DFT results

A (11-20) slab of AlInN2 in P3m1, #156 (film thickness 5.0 Å) was studied in DFT-r2SCAN, where its mean distance to the nearest neighbour equals 1.929 Å, its distance between the film's outermost nuclei equals 3.758 Å and its shortest distance between two atoms equals 1.780 Å.
Within MACE-MPA-0 (machine-learned potential), a neutral Si(Ta) center (site 1 of 3) in TaSiC2 in P3m1, #156 (pure-element reservoirs, 36-atom supercell) is found to have a formation energy of 0.33 eV.
A (11-20) slab of WC-type niobium mononitride in P-6m2, #187 (film thickness 14.6 Å) was studied in DFT-PBEsol, where its density of states within about 0.2 eV of the Fermi level equals 0.343 states/eV per atom.
The (100) surface of In5PAs4 in I-4m2 (6.4 Å film) was studied in DFT-PBEsol, where its electron affinity equals 4.59 eV.
Within DFT-HSE06, SiSe2 in Ibam is found to have a theoretical widest gap near the Fermi level of 2.415 eV and a theoretical gap between filled and empty levels of 2.415 eV. As measured, SiSe2 (phase not stated) has a band gap of 2.4 eV.
Within PBE+D3(BJ), Si2Se3S in Cm, #8 is found to have a formation energy of -0.46 eV per atom.
A (100) slab of Ge3Si in P-4m2, #115 (13.9 Å film with H-terminated surfaces) was studied in PET-OMat-S (machine-learned potential), where its surface energy relative to the bulk and H2 molecules equals 0.209 J/m².
A (010) slab of Zn2MgS3 in Cm, #8 (film thickness 11.5 Å) was studied in SCAN, where its theoretical smallest direct gap equals 3.275 eV.
Within vdW-DF-C09, an As(S) center (site 2 of 3) in Pt2S3Te in P3m1, #156 (1-in-12 replacement) (remark: doubtful: it includes the strain energy of another functional's geometry) is found to have a substitution energy of 0.48 eV.
Within DFT (LDA), a (001) slab of ε-FeSi-type nickel monosilicide (film thickness 6.7 Å) is found to have a density of states within about 0.2 eV of the Fermi level of 0.370 states/eV per atom.
high-temperature clinoenstatite (magnesium metasilicate) in C2/c, #15 was studied in HSE06@PBE, where its theoretical smallest direct gap equals 6.673 eV. When MgSiO3 (enstatite, Pbca) is measured, the band gap is 8.8 eV (300 K, normal-incidence specular reflectance).
A 2D form of stannic oxide (SnO2) in P6_3mc, #186 (N = 3 layers) was studied in DFT (LDA), where its cleavage energy equals 0.32 J/m².
A (11-20) slab of Zn2SeS in P3m1, #156 (film thickness 3.9 Å) was studied in DFT-PBE, where its electron affinity equals 2.51 eV.
A (100) slab of Al3Li in I4/mmm, #139 (film thickness 8.1 Å) was studied in DFT-PBE, where its surface energy equals 0.90 J/m².
aluminum trichloride (AlCl3) in C2/m, #12 was studied in PBEsol+D3, where its theoretical band gap equals 4.94 eV.
NbTaO3Se in P31m, #157 was studied in PBE+D3(BJ), where its volume equals 14.2 Å³ per atom.
Within MACE-MPA-0 (machine-learned potential), the (110) surface of chalcopyrite CuGaTe2 in I-42d (6.4 Å film) is found to have a surface energy of 0.27 J/m².
A (10-10) slab of Mg2Li in R32, #155 (film thickness 7.9 Å) was studied in DFT-PBE (remark: doubtful), where its density of states within about 0.2 eV of the Fermi level equals 0.552 states/eV per atom.
GeSb2Se2Te2 in R3m, #160 was studied in HSE03, where its theoretical band gap equals 0.46 eV.
A neutral In(Hf) center in InHf3N4 in Pm-3m, #221 (64-atom supercell) was studied in DFT-PBEsol (remark: doubtful), where its density of states within about 0.4 eV of the Fermi level equals 0.327 states/eV per atom.
A (010) slab of strontium magnesium fluoride (SrMgF4) in Cmc2_1, #36 (film thickness 14.7 Å) was studied in DFT (LDA) (remark: doubtful: it includes the strain energy of another functional's geometry), where its surface energy equals 0.60 J/m².
A (10-10) slab of GaSc2N3 in P-3m1, #164 (film thickness 10.9 Å) was studied in DFT-PBE, where its ionization potential equals 4.32 eV.
A Sb(Pt) center in PtSnS3Se in P3m1, #156 (-0.8% biaxial strain in the (0001) plane (indexed on the ordered cell), 25% Sb doping) was studied in PBE+D3(BJ), where its theoretical widest gap near the Fermi level equals 0.278 eV and its theoretical gap between filled and empty levels equals 0.000 eV.
Al substituting for Ge in a sheet of SnGeS4 (25% Al) was studied in SCAN, where its work function equals 6.94 eV.